First-principles data

At the r2SCAN+rVV10 level, Sr2Pd6Sn in C2/m shows a ΔHf of -0.59 eV atom⁻¹.
In the lab, Mn (P4132) shows a formation enthalpy of 2 kJ/mol (β, 298 K). According to r²SCAN, Mn in P4132 has a ΔHf of 0.02 eV atom⁻¹.
According to r²SCAN, Mo8Ti24C24N in Pmm2 (spin polarization neglected) has a ΔHf of -0.79 eV atom⁻¹.
At the r²SCAN level, AlLu3O6 in R-3 shows a ΔHf of -3.71 eV atom⁻¹.
At the r²SCAN level, AlSmCaO4 in I4mm shows a ΔHf of -3.50 eV atom⁻¹.
According to r2SCAN+rVV10, NbHfC2 in R-3m has a ΔHf of -0.92 eV atom⁻¹.
At the HSE level, K2LiTa6O24P3 in P1 shows a ΔHf of -2.77 eV atom⁻¹.
According to r2SCANh, AlCu16B15Se32 in I-4 has a ΔHf of -0.26 eV atom⁻¹.